With rev-vdW-DF2, we obtain for the reaction hfac* + H2O* → Hhfac* + OH* on Ir(211) (Hhfac: hexafluoroacetylacetone (enol), hfac: hexafluoroacetylacetonate) a transition-state O–H bond length for the bond being broken of 1.20 Å, a r(O···H) of the newly forming bond in the transition structure of 1.25 Å, a transition-state imaginary-mode wavenumber with immobile slab atoms, sign dropped of 742 cm-1, a net QTAIM charge on the adsorbate in the transition state of -1.13 e and a ZPE correction to the forward barrier of -0.10 eV.
With rev-vdW-DF2, we obtain for the surface reaction Me-amd(ads) + HCOOH(ads) → HMe-amd(ads) + HCOO(ads) on Ru(10-11) (HMe-amd: N,N'-dimethylacetamidine, Me-amd: N,N'-dimethylacetamidinate) a transition-state O–H bond length for the bond being broken of 1.05 Å, a r(N···H) of the newly forming bond in the transition structure of 1.63 Å, a transition-state imaginary-mode wavenumber with immobile slab atoms, sign dropped of 279 cm-1, a net QTAIM charge on the adsorbate in the transition state of -1.12 e and a ZPE correction to the forward barrier of -0.06 eV.
Calculations on CH<sub>3</sub>OH* → CH<sub>3</sub>O* + H* on W(110) with rev-vdW-DF2 yield a transition-state O–H bond length for the bond being broken of 1.19 Å, a transition-state imaginary-mode wavenumber with immobile slab atoms, sign dropped of 1141 cm-1, a net QTAIM charge on the adsorbate in the transition state of -0.34 e and a ZPE correction to the forward barrier of -0.18 eV.
With rev-vdW-DF2, we obtain for the reaction CH2OH* → HCHO* + H* on Sc/Si-terminated ScSi(010) (axes c < a < b) a transition-state O–H bond length for the bond being broken of 1.40 Å, a transition-state imaginary-mode wavenumber with immobile slab atoms, sign dropped of 1210 cm-1, a net QTAIM charge on the adsorbate in the transition state of -1.12 e and a ZPE correction to the forward barrier of -0.18 eV.
Calculations on Cl* + H<sub>2</sub>O* → OH* + HCl* on Si-terminated Mo<sub>5</sub>Si<sub>3</sub>(110) with rev-vdW-DF2 yield a transition-state O–H bond length for the bond being broken of 1.24 Å, a r(H···Cl) of the newly forming bond in the transition structure of 1.52 Å, a transition-state imaginary-mode wavenumber with immobile slab atoms, sign dropped of 131 cm-1, a net QTAIM charge on the adsorbate in the transition state of -0.64 e and a ZPE correction to the forward barrier of -0.10 eV.
With rev-vdW-DF2, we obtain for COH* → CO* + H* on Mo(321) a transition-state O–H bond length for the bond being broken of 1.23 Å, a transition-state imaginary-mode wavenumber with immobile slab atoms, sign dropped of 1326 cm-1, a net QTAIM charge on the adsorbate in the transition state of -1.12 e and a ZPE correction to the forward barrier of -0.17 eV.
With rev-vdW-DF2, we obtain for the dissociation of adsorbed OH into adsorbed H and O on Cu(111) a transition-state O–H bond length for the bond being broken of 1.52 Å, a transition-state imaginary-mode wavenumber with immobile slab atoms, sign dropped of 991 cm-1, a net QTAIM charge on the adsorbate in the transition state of -0.86 e and a ZPE correction to the forward barrier of -0.19 eV.
With rev-vdW-DF2, we obtain for the surface reaction Me-amd(ads) + HCOOH(ads) → HMe-amd(ads) + HCOO(ads) on Rh(111) (HMe-amd: N,N'-dimethylacetamidine, Me-amd: N,N'-dimethylacetamidinate) a transition-state O–H bond length for the bond being broken of 1.17 Å, a r(N···H) of the newly forming bond in the transition structure of 1.37 Å, a transition-state imaginary-mode wavenumber with immobile slab atoms, sign dropped of 750 cm-1, a net QTAIM charge on the adsorbate in the transition state of -0.38 e and a ZPE correction to the forward barrier of -0.07 eV.
With rev-vdW-DF2, we obtain for COH* → CO* + H* on the Si-terminated tetragonal MoSi<sub>2</sub>(112) surface a transition-state O–H bond length for the bond being broken of 1.36 Å, a transition-state imaginary-mode wavenumber with immobile slab atoms, sign dropped of 1457 cm-1, a net QTAIM charge on the adsorbate in the transition state of -1.49 e and a ZPE correction to the forward barrier of -0.19 eV.
With rev-vdW-DF2, we obtain for the reaction COH* → CO* + H* on Si-terminated NiSi2(111) a transition-state O–H bond length for the bond being broken of 1.28 Å, a transition-state imaginary-mode wavenumber with immobile slab atoms, sign dropped of 1464 cm-1, a net QTAIM charge on the adsorbate in the transition state of -1.26 e and a ZPE correction to the forward barrier of -0.18 eV.
Calculations on the reaction Hacac* → acac* + H* on Si-terminated CoSi2(111) (Hacac: acetylacetone (enol), acac: acetylacetonate) with rev-vdW-DF2 yield a transition-state O–H bond length for the bond being broken of 1.26 Å, a transition-state imaginary-mode wavenumber with immobile slab atoms, sign dropped of 1133 cm-1, a net QTAIM charge on the adsorbate in the transition state of -0.52 e and a ZPE correction to the forward barrier of -0.19 eV.
Calculations on CH<sub>3</sub>OH(ads) → CH<sub>3</sub>O(ads) + H(ads) on Si-terminated NbSi<sub>2</sub>(10-12) with rev-vdW-DF2 yield a transition-state O–H bond length for the bond being broken of 1.25 Å, a transition-state imaginary-mode wavenumber with immobile slab atoms, sign dropped of 1188 cm-1, a net QTAIM charge on the adsorbate in the transition state of -0.45 e and a ZPE correction to the forward barrier of -0.19 eV.